Computed values

Calculations on zinc-blende ZnS [F-43m] with TM yield a hole effective mass (harmonic mean over directions) of 0.382 mₑ. In experiments on it, the hole mass is 0.59 m_e (zincblende, 300 K).